Rb2TeSe2(110) surface in Cmc2_1, No. 36, thickness t = 19.0 Å
functional: LDA
electron affinity (EA): 2.97 eV

Hf2MoN3 in P-6m2, O substituting for N (site 3 of 3), 1 in 24
functional: HSE06
DOS near EF (about ±0.4 eV): 0.387 states/eV per atom

La3Mn2Sb3O14 in R-3m, Sn substituting for Sb, 1 in 6
functional: HISS
remark: doubtful: the run may have ended in a false, metastable or unconverged electronic or spin state
calculated largest eigenvalue gap in the neighborhood of the Fermi level: 1.910 eV
calculated occupied-unoccupied gap: 0.000 eV
maximum atom-resolved spin moment: 4.333 μB

ZrPd3 in I4/mmm, (100) surface, 7.9 Å film
functional: r2SCAN
DOS near EF (about ±0.2 eV): 0.429 states/eV per atom

Y5SbSe4 in C2/m, No. 12, phosphorus substitutional on selenium (PSe) (site 2 of 2), 1 of 20 replaced
functional: LDA
DOS near EF (about ±0.4 eV): 0.467 states/eV per atom

magnesium zirconium trioxide(10-11) surface in R-3, No. 148, thickness t = 8.8 Å
functional: LDA
calculated direct band gap: 3.976 eV

BaVF6(11-20) surface in R-3m, No. 166, thickness t = 3.7 Å
functional: r2SCAN+rVV10
remark: doubtful: it includes the strain energy of another functional's geometry
specific surface energy: 0.41 J/m2

Hf2MnIr in P4/mmm
functional: PET-OMat-S (machine-learned potential)
V/N: 16.6 Å³ per atom

BaYCuS3 in Cmcm
functional: HSE06
calculated largest eigenvalue gap in the neighborhood of the Fermi level: 2.147 eV
calculated occupied-unoccupied gap: 2.147 eV

Nb4CrN5 in I4/m, (100) surface, 13.7 Å film
functional: HSE06
magnetic moment: 0.21 Bohr magnetons per atom

trimanganese silicide(100) surface in Pmmn, No. 59, thickness t = 4.1 Å
functional: HISS
DOS near EF (about ±0.2 eV): 0.398 states/eV per atom
spin polarization around the Fermi energy: -29.92 %
maximum atom-resolved spin moment: 3.857 μB

V12Al3Sn in Pmmm, No. 47, neutral vanadium vacancy (Vac_V) (site 1 of 5), 32-atom simulation cell
functional: LDA
DOS near EF (about ±0.4 eV): 1.279 states/eV per atom

MgY2Cu2(100) surface in P4/mbm, No. 127, thickness t = 11.4 Å
functional: HSE06
remark: doubtful: it includes the strain energy of another functional's geometry
specific surface energy: 1.24 J/m2

BeHgS2 in I-42d, No. 122
functional: PBEsol
elastic-constant Debye temperature TD: 297.6 K

Fe2PdCo6 in C2/m, No. 12
functional: PBEsol
volumetric mass density: 9.463 g/cm³
⟨dNN⟩: 2.445 angstrom
a: 7.940 angstrom
cell length b: 3.539 angstrom
unit cell dimension c: 7.536 angstrom
cell angle beta (conventional cell): 108.7 degrees

CsScS2 in R-3m, No. 166, neutral sulfur vacancy (VS), 28-atom simulation cell
functional: AM05
remark: doubtful: the moment doesn't fit the electron count, so bands are partly filled on this k-mesh
total spin magnetic moment of the cell: 1.378 μB
maximum atom-resolved spin moment: 0.084 μB

LuScInF7 in Immm, No. 71
functional: r2SCAN
volumetric mass density: 5.053 g/cm³
⟨dNN⟩: 2.170 angstrom
a: 6.735 angstrom
cell length b: 8.344 angstrom
unit cell dimension c: 10.94 angstrom
average nearest-neighbor distance around Sc (CN = 7): 2.091 angstrom

Sr2Ca2Zn3 in R-3m, No. 166
functional: r2SCAN
a: 5.257 angstrom
unit cell dimension c: 26.89 angstrom
volumetric mass density: 3.495 g/cm³
⟨dNN⟩: 3.158 angstrom
shortest interatomic distance: 3.092 angstrom

MnIr3Al2 in P4/mmm, No. 123, tin substitutional on aluminum (SnAl), 1 of 8 replaced
functional: PBEsol
DOS near EF (about ±0.4 eV): 0.397 states/eV per atom
total spin magnetic moment of the cell: 0.039 μB
maximum atom-resolved spin moment: 3.613 μB

Rb4SSe in R-3m, No. 166
functional: PBEsol
formation energy per atom: -1.05 eV atom⁻¹

Ni3Au2CuSn6 in P-31m, (10-10) surface, 18.3 Å film
functional: r2SCAN+rVV10
DOS near EF (about ±0.2 eV): 0.500 states/eV per atom

SnGe5 in C222_1, No. 20, boron substitutional on germanium (BGe) (site 2 of 4), 1 of 20 replaced
functional: HSE06
remark: doubtful: it includes the strain energy of another functional's geometry
substitution energy E_sub: 1.23 eV

scheelite-type barium tungsten oxide, hafnium substitutional on tungsten (HfW), 1 of 8 replaced
functional: r2SCANh
calculated largest eigenvalue gap in the neighborhood of the Fermi level: 4.321 eV
calculated occupied-unoccupied gap: 0.000 eV
total spin magnetic moment of the cell: 2 μB
maximum atom-resolved spin moment: 0.452 μB

Sc4SbS2 in P2_1/m, No. 11, selenium substitutional on sulfur (SeS), 1 of 8 replaced
functional: HSE06
remark: doubtful: it includes the strain energy of another functional's geometry
substitution energy E_sub: 0.75 eV